First-principles data

With r²SCAN, we obtain for trigonal Zr<sub>3</sub>TaPb<sub>2</sub>C<sub>3</sub> in P3m1, trigonal a formation energy of -0.7 eV atom⁻¹.

Calculations on trigonal Hf<sub>4</sub>H in P3m1, trigonal with r²SCAN yield a maximum magnetic moment on an individual atom of 0.04 μB, a saturation magnetization of 0.05 T and a spin polarization ratio at the Fermi energy (absolute value) of 7 %.

With PBEsol, we obtain for trigonal Sc<sub>2</sub>MgC in P3m1, trigonal a formation energy of -0.3 eV atom⁻¹.

Calculations on NaNi2CoO6 in Cm with r2SCAN+U+rVV10 yield a formation energy of -1.1 eV atom⁻¹.

With r²SCAN, we obtain for rhombohedral CsBe<sub>2</sub>ScAl<sub>6</sub>V<sub>2</sub>O<sub>18</sub> in R-3m, rhombohedral a bulk modulus K of 62 GPa.

With r²SCAN, we obtain for triclinic Lu<sub>8</sub>Si<sub>4</sub>O<sub>19</sub>(O<sub>2</sub>) in P1, triclinic a formation energy of -3.5 eV atom⁻¹.

Calculations on tetragonal RbIr<sub>4</sub>GaAl<sub>2</sub>Si in P4/nmm, tetragonal with r²SCAN yield a mean atomic volume of 19 Å3/atom.

With r²SCAN, we obtain for orthorhombic Fe<sub>3</sub>Co<sub>5</sub>NiGaSi<sub>2</sub> in Pmn2<sub>1</sub>, orthorhombic a crystallographic density D<sub>x</sub> of 7.98 g cm⁻³, an energy above the lowest-energy combination of other phases of 27 meV per atom, an E<sub>coh</sub> per atom of 4.89 eV atom⁻¹ and a density of states at the Fermi energy of 0.38 per eV per atom.

With r²SCAN, we obtain for a (011)-oriented orthorhombic Nb<sub>2</sub>N<sub>3</sub> surface in Immm, orthorhombic a surface energy of 1.0 J/m2.

With r²SCAN, we obtain for a neutral O vacancy in NbSiO4 in I41/amd a total magnetic moment difference (cell with one vacancy minus perfect cell) of 0.00 μB.

Calculations on tetragonal Ta<sub>2</sub>Ru<sub>3</sub>Te in I4/mmm, tetragonal with r²SCAN yield a modulus of elasticity in shear of 38 GPa and a modulus of elasticity in tension of 92 GPa.

Calculations on LuHf2Ta4N8 in P2/m with r²SCAN yield a crystallographic density D<sub>x</sub> of 12.78 g cm⁻³, an energy above the lowest-energy combination of other phases of 118 meV per atom, an E<sub>coh</sub> per atom of 7.32 eV atom⁻¹ and a density of states at the Fermi energy of 0.10 per eV per atom.